r²SCAN+D4 gives HoI3O9 (space group R-3, rhombohedral) a minimum optical phonon frequency at q = 0 of 57 1/cm, a highest zone-centre phonon wavenumber with the longitudinal-optical (LO) correction of 862 1/cm and a lowest principal static relative permittivity of 6.56.
r²SCAN+rVV10 gives Ge2I2Te (space group R-3m, rhombohedral) a minimum optical phonon frequency at q = 0 of -38 1/cm and a highest zone-centre phonon wavenumber with the longitudinal-optical (LO) correction of 178 1/cm.
r²SCAN+rVV10 predicts that matlockite (lead chlorofluoride) has a minimum optical phonon frequency at q = 0 of 48 1/cm, a highest zone-centre phonon wavenumber with the longitudinal-optical (LO) correction of 359 1/cm and a lowest principal static relative permittivity of 22.79.
r²SCAN+rVV10 predicts that CdClHgP (space group C2/m, monoclinic) has a minimum optical phonon frequency at q = 0 of -22 1/cm and a highest zone-centre phonon wavenumber with the longitudinal-optical (LO) correction of 370 1/cm.
r²SCAN+rVV10 gives 2H-lead iodide a minimum optical phonon frequency at q = 0 of 59 1/cm, a highest zone-centre phonon wavenumber with the longitudinal-optical (LO) correction of 125 1/cm and a lowest principal static relative permittivity of 5.66.
r²SCAN+rVV10 gives Na2Se3Sn (space group Cc, monoclinic) a minimum optical phonon frequency at q = 0 of 44 1/cm and a highest zone-centre phonon wavenumber with the longitudinal-optical (LO) correction of 282 1/cm.
r²SCAN+rVV10 gives Bi2Cl5F3Rb2 (space group Amm2, orthorhombic) a minimum optical phonon frequency at q = 0 of 25 1/cm and a highest zone-centre phonon wavenumber with the longitudinal-optical (LO) correction of 422 1/cm.
r²SCAN+rVV10 gives K2MoO4 (space group C2/m) a minimum optical phonon frequency at q = 0 of 50 1/cm and a highest zone-centre phonon wavenumber with the longitudinal-optical (LO) correction of 918 1/cm.
r²SCAN+rVV10 predicts that thallium gallium telluride (space group I4/mcm, tetragonal) has a minimum optical phonon frequency at q = 0 of 22 1/cm and a highest zone-centre phonon wavenumber with the longitudinal-optical (LO) correction of 227 1/cm.
r²SCAN+rVV10 predicts that LiInSe2 (space group R-3m) has a minimum optical phonon frequency at q = 0 of 85 1/cm and a highest zone-centre phonon wavenumber with the longitudinal-optical (LO) correction of 332 1/cm.
r²SCAN+rVV10 predicts that N2SrTi (space group P4/nmm, tetragonal) has a minimum optical phonon frequency at q = 0 of 114 1/cm, a highest zone-centre phonon wavenumber with the longitudinal-optical (LO) correction of 854 1/cm and an average polar-mode frequency ⟨ω⟩ of 198 1/cm.
r²SCAN+rVV10 gives Bi2SnS4 (space group R-3m) a minimum optical phonon frequency at q = 0 of 31 1/cm, a highest zone-centre phonon wavenumber with the longitudinal-optical (LO) correction of 264 1/cm and an average polar-mode frequency ⟨ω⟩ of 74 1/cm.
r²SCAN+rVV10 gives Ag3TaTe4 (space group P-43m, cubic) a minimum optical phonon frequency at q = 0 of 34 1/cm and a maximum phonon frequency ω_max of 201 1/cm.
r²SCAN+rVV10 gives monoclinic germanium arsenide a minimum optical phonon frequency at q = 0 of 55 1/cm and a highest zone-centre phonon wavenumber with the longitudinal-optical (LO) correction of 310 1/cm.
r²SCAN+rVV10 gives K2Ga3Se4 (space group P-6m2) a minimum optical phonon frequency at q = 0 of 30 1/cm and a highest zone-centre phonon wavenumber with the longitudinal-optical (LO) correction of 290 1/cm.
r²SCAN+rVV10 predicts that P3Rb2 (space group Fmmm, orthorhombic) has a minimum optical phonon frequency at q = 0 of 39 1/cm and a highest zone-centre phonon wavenumber with the longitudinal-optical (LO) correction of 521 1/cm.
r²SCAN+rVV10 predicts that potassium peroxide (space group Cmce, orthorhombic) has a minimum optical phonon frequency at q = 0 of 94 1/cm and a highest zone-centre phonon wavenumber with the longitudinal-optical (LO) correction of 845 1/cm.
r²SCAN+rVV10 predicts that F5K2Lu (space group Cmcm, orthorhombic) has a minimum optical phonon frequency at q = 0 of 57 1/cm and a highest zone-centre phonon wavenumber with the longitudinal-optical (LO) correction of 477 1/cm.
r²SCAN+rVV10 gives Rb2Sb2Si (space group Ibam, orthorhombic) a minimum optical phonon frequency at q = 0 of 46 1/cm and a highest zone-centre phonon wavenumber with the longitudinal-optical (LO) correction of 364 1/cm.
r²SCAN+rVV10 gives CsP2PtTl (space group Cmcm, orthorhombic) a minimum optical phonon frequency at q = 0 of -17 1/cm and a highest zone-centre phonon wavenumber with the longitudinal-optical (LO) correction of 503 1/cm.
r²SCAN+rVV10 predicts that zinc telluride (space group P6_422, hexagonal) has a minimum optical phonon frequency at q = 0 of 51 1/cm, a highest zone-centre phonon wavenumber with the longitudinal-optical (LO) correction of 206 1/cm and an average polar-mode frequency ⟨ω⟩ of 114 1/cm.
r²SCAN+rVV10 predicts that As2Au3K3 (space group R-3m, rhombohedral) has a minimum optical phonon frequency at q = 0 of 44 1/cm and a highest zone-centre phonon wavenumber with the longitudinal-optical (LO) correction of 240 1/cm.
r²SCAN+rVV10 predicts that HgO5Te2 (space group P2_1/c, monoclinic) has a minimum optical phonon frequency at q = 0 of 24 1/cm, a highest zone-centre phonon wavenumber with the longitudinal-optical (LO) correction of 795 1/cm and a lowest principal static relative permittivity of 10.01.
r2SCAN meta-GGA predicts that BaCdLi8 (space group R-3m, rhombohedral) has a minimum optical phonon frequency at q = 0 of 30 1/cm, a maximum zone-center phonon frequency without the nonanalytic correction of 340 1/cm and a frequency ω for in-phase motion of barium and its periodic copies of 45 1/cm.